First-principles data

formula  system  theory  remark  result
one carbon atom introduced into the amorphous WSi$_{2}$ structure  in one cell, at the most stable site, with nearby atoms Si 1.89, Si 1.91, Si 1.91, W 2.14, W 2.15 Å away  r²SCAN  a learned potential made the glass  lowest of the three local vibrational mode (LVM) frequencies of C in the frozen host 608 1/cm; frozen-host C vibrational frequency ν$_{2}$ (second of three in ascending order) 668 1/cm; carbon vibrational wavenumber in the fixed host (highest of three modes) 751 1/cm
subsurface C (interstitial) at stepped Mo(321)  1.8 C atoms/nm², lowest-energy site 2.15–4.3 Å below the surface  rev-vdW-DF2  -  smallest of the three carbon vibration frequencies in the rigid-lattice approximation 510 1/cm; wavenumber ν̃ of the second highest of three localised carbon vibrations in a static lattice 516 1/cm; ν$_{max}$(C) (highest of 3 modes, fixed host) 874 1/cm
saddle point for C migration into the Si-terminated (10-12) surface of NbSi$_{2}$  1.0 × 10¹⁴ C atoms/cm², between the preferred adsorption site and the preferred site up to 2.15 Å below the surface  rev-vdW-DF2  -  smaller of the two carbon normal-mode frequencies transverse to the reaction path with the host immobilized 400 1/cm; frozen-host vibration frequency of the carbon atom for the harder of its two modes transverse to the path 891 1/cm
activated complex for carbon diffusion into the (110) face of CoAl terminated by aluminum and cobalt  C areal density 1.5 × 10¹⁴ cm⁻², lowest-energy subsurface site no deeper than 2.15 Å ↔ lowest-energy site at 2.15–4.3 Å depth  rev-vdW-DF2  -  smaller of the two carbon normal-mode frequencies transverse to the reaction path with the host immobilized 674 1/cm; frozen-host vibration frequency of the carbon atom for the harder of its two modes transverse to the path 793 1/cm
one carbon atom introduced into the amorphous Ta$_{36}$Si$_{14}$N$_{50}$ structure  in one cell, at the highest saddle of the easiest endless path, with nearby atoms N 1.37, Ta 2.05, Ta 2.15, Ta 2.43 Å away  r²SCAN  a learned potential made the glass; no mode is imaginary here, as the unstable one also moves the host  lowest of the three local vibrational mode (LVM) frequencies of C in the frozen host 302 1/cm; frozen-host C vibrational frequency ν$_{2}$ (second of three in ascending order) 733 1/cm; carbon vibrational wavenumber in the fixed host (highest of three modes) 996 1/cm
one carbon atom introduced into the amorphous W$_{2}$N structure  in one cell, at the highest saddle of the easiest endless path, with nearby atoms W 1.97, W 2.05, W 2.13, W 2.13, W 2.13 Å away  r²SCAN  a learned potential made the glass; no mode is imaginary here, as the unstable one also moves the host  lowest of the three local vibrational mode (LVM) frequencies of C in the frozen host 372 1/cm; frozen-host C vibrational frequency ν$_{2}$ (second of three in ascending order) 636 1/cm; carbon vibrational wavenumber in the fixed host (highest of three modes) 870 1/cm
C at a subsurface interstitial site of the Ni/Si-terminated NiSi(111) surface  axes b < a < c, 1.3 C atoms/nm², most stable site up to 2.15 Å deep  rev-vdW-DF2  a host atom moved far off its site  smallest of the three carbon vibration frequencies in the rigid-lattice approximation 228 1/cm; wavenumber ν̃ of the second highest of three localised carbon vibrations in a static lattice 454 1/cm; ν$_{max}$(C) (highest of 3 modes, fixed host) 624 1/cm